CoSnTeO6 (space group #163), evaluated at temperature T = 300 K
functional: r2SCAN+U
lattice thermal conductivity along the a axis within a single 100 nm grain: 5.9 W/m-K
b-axis κ_ph within one 100 nm crystallite: 5.9 W/m-K
c-axis κ_ph within one 100 nm crystallite: 4.3 W/m-K

InGa3Se4 (space group #186), evaluated at temperature T = 600 K
functional: r2SCAN+rVV10
lattice thermal conductivity along the a axis within a single 100 nm grain: 5.1 W/m-K
b-axis κ_ph within one 100 nm crystallite: 5.1 W/m-K
c-axis κ_ph within one 100 nm crystallite: 0.23 W/m-K

CrRhGeO6 (space group #102), evaluated at temperature T = 600 K
functional: r2SCAN+U
lattice thermal conductivity along the a axis within a single 100 nm grain: 9.2 W/m-K
b-axis κ_ph within one 100 nm crystallite: 9.2 W/m-K
c-axis κ_ph within one 100 nm crystallite: 11 W/m-K

PdPS (space group Pbcn), at 600 K
functional: r2SCAN+rVV10
lattice thermal conductivity along the a axis within a single 100 nm grain: 0.83 W/m-K
b-axis κ_ph within one 100 nm crystallite: 7.3 W/m-K
c-axis κ_ph within one 100 nm crystallite: 9.1 W/m-K

Mn2Ga2Se5 (space group #164), evaluated at temperature T = 300 K
functional: r2SCAN+rVV10
lattice thermal conductivity along the a axis within a single 100 nm grain: 2.9 W/m-K
b-axis κ_ph within one 100 nm crystallite: 2.9 W/m-K
c-axis κ_ph within one 100 nm crystallite: 0.41 W/m-K

Y2CuZnAs2O2 (space group P-4m2), at 300 K
functional: DFT (r2SCAN)
remark: metallic, and in good metals electrons carry most of the heat; the lattice part leaves out scattering by electrons, so may be too high
lattice thermal conductivity along the a axis within a single 100 nm grain: 4.6 W/m-K
b-axis κ_ph within one 100 nm crystallite: 4.6 W/m-K
c-axis κ_ph within one 100 nm crystallite: 0.71 W/m-K

BaGeB2Se6 (space group P1), at 300 K
functional: DFT (r2SCAN)
lattice thermal conductivity along the a axis within a single 100 nm grain: 1.4 W/m-K
b-axis κ_ph within one 100 nm crystallite: 1.3 W/m-K
c-axis κ_ph within one 100 nm crystallite: 1.2 W/m-K

SiSe (space group Cmc21), at 300 K
functional: r2SCAN+rVV10
lattice thermal conductivity along the a axis within a single 100 nm grain: 10 W/m-K
b-axis κ_ph within one 100 nm crystallite: 0.62 W/m-K
c-axis κ_ph within one 100 nm crystallite: 11 W/m-K

MgCO3 (space group P321), at 600 K
functional: DFT (r2SCAN)
lattice thermal conductivity along the a axis within a single 100 nm grain: 4.7 W/m-K
b-axis κ_ph within one 100 nm crystallite: 4.7 W/m-K
c-axis κ_ph within one 100 nm crystallite: 3.6 W/m-K

Cs2Mn3S4 (space group #72), evaluated at temperature T = 300 K
functional: r2SCAN+rVV10
lattice thermal conductivity along the a axis within a single 100 nm grain: 1.8 W/m-K
b-axis κ_ph within one 100 nm crystallite: 1.5 W/m-K
c-axis κ_ph within one 100 nm crystallite: 0.96 W/m-K

bartelkeite (PbFeGe3O7(OH)2·H2O), evaluated at temperature T = 300 K
functional: r2SCAN+U
lattice thermal conductivity along the a axis within a single 100 nm grain: 2.0 W/m-K
b-axis κ_ph within one 100 nm crystallite: 1.9 W/m-K
c-axis κ_ph within one 100 nm crystallite: 1.5 W/m-K

PtCr2O8 (space group C2/m), at 300 K
functional: r2SCAN+rVV10
lattice thermal conductivity along the a axis within a single 100 nm grain: 2.2 W/m-K
b-axis κ_ph within one 100 nm crystallite: 5.5 W/m-K
c-axis κ_ph within one 100 nm crystallite: 0.86 W/m-K

CaCoFeF6 (space group #102), evaluated at temperature T = 300 K
functional: r2SCAN+U
lattice thermal conductivity along the a axis within a single 100 nm grain: 2.6 W/m-K
b-axis κ_ph within one 100 nm crystallite: 2.6 W/m-K
c-axis κ_ph within one 100 nm crystallite: 3.4 W/m-K

InSiSe3 (space group #162), evaluated at temperature T = 300 K
functional: r2SCAN+rVV10
lattice thermal conductivity along the a axis within a single 100 nm grain: 2.7 W/m-K
b-axis κ_ph within one 100 nm crystallite: 2.7 W/m-K
c-axis κ_ph within one 100 nm crystallite: 0.69 W/m-K

ZnNiF6 (space group R-3), at 600 K
functional: r2SCAN+U
lattice thermal conductivity along the a axis within a single 100 nm grain: 2.4 W/m-K
b-axis κ_ph within one 100 nm crystallite: 2.4 W/m-K
c-axis κ_ph within one 100 nm crystallite: 3.2 W/m-K

YPS4 (space group #2), evaluated at temperature T = 600 K
functional: r2SCAN+rVV10
lattice thermal conductivity along the a axis within a single 100 nm grain: 1.4 W/m-K
b-axis κ_ph within one 100 nm crystallite: 1.1 W/m-K
c-axis κ_ph within one 100 nm crystallite: 0.38 W/m-K

TaSbO5 (space group C2/c), at 300 K
functional: DFT (r2SCAN)
lattice thermal conductivity along the a axis within a single 100 nm grain: 6.5 W/m-K
b-axis κ_ph within one 100 nm crystallite: 2.8 W/m-K
c-axis κ_ph within one 100 nm crystallite: 2.1 W/m-K

BeSiP2 (space group I-42d), at 300 K
functional: DFT (r2SCAN)
lattice thermal conductivity along the a axis within a single 100 nm grain: 32 W/m-K
b-axis κ_ph within one 100 nm crystallite: 32 W/m-K
c-axis κ_ph within one 100 nm crystallite: 29 W/m-K

Cu3Cr8SnS16 (space group R3m), at 600 K
functional: DFT (r2SCAN)
remark: metallic, and in good metals electrons carry most of the heat; the lattice part leaves out scattering by electrons, so may be too high
lattice thermal conductivity along the a axis within a single 100 nm grain: 3.3 W/m-K
b-axis κ_ph within one 100 nm crystallite: 3.3 W/m-K
c-axis κ_ph within one 100 nm crystallite: 3.2 W/m-K

SrGeSe2 (space group #26), evaluated at temperature T = 300 K
functional: r2SCAN+rVV10
lattice thermal conductivity along the a axis within a single 100 nm grain: 2.5 W/m-K
b-axis κ_ph within one 100 nm crystallite: 1.9 W/m-K
c-axis κ_ph within one 100 nm crystallite: 1.2 W/m-K

HfTiSnO6 (space group #102), evaluated at temperature T = 600 K
functional: DFT (r2SCAN)
lattice thermal conductivity along the a axis within a single 100 nm grain: 3.3 W/m-K
b-axis κ_ph within one 100 nm crystallite: 3.3 W/m-K
c-axis κ_ph within one 100 nm crystallite: 3.1 W/m-K

Y2PdO4 (space group #61), evaluated at temperature T = 600 K
functional: DFT (r2SCAN)
lattice thermal conductivity along the a axis within a single 100 nm grain: 4.1 W/m-K
b-axis κ_ph within one 100 nm crystallite: 4.8 W/m-K
c-axis κ_ph within one 100 nm crystallite: 2.1 W/m-K

Ba2ScO3F (space group #107), evaluated at temperature T = 300 K
functional: DFT (r2SCAN)
lattice thermal conductivity along the a axis within a single 100 nm grain: 3.4 W/m-K
b-axis κ_ph within one 100 nm crystallite: 3.4 W/m-K
c-axis κ_ph within one 100 nm crystallite: 1.6 W/m-K

VP2O7 (space group #43), evaluated at temperature T = 300 K
functional: r2SCAN+U
lattice thermal conductivity along the a axis within a single 100 nm grain: 2.3 W/m-K
b-axis κ_ph within one 100 nm crystallite: 2.6 W/m-K
c-axis κ_ph within one 100 nm crystallite: 2.3 W/m-K